formula; symmetry; system; method; energy in LDA above the lower structure in its try's report [meV per atom]
α-molybdic oxide; #62; compare: structure; LDA against the same structure; 46
uranium boron carbide; #62; compare: structure; LDA against the same structure; 20
aluminum trifluoride; #65; compare: structure; LDA against the same structure; 53
TaCoGe; #62; compare: structure; LDA against the same structure; 69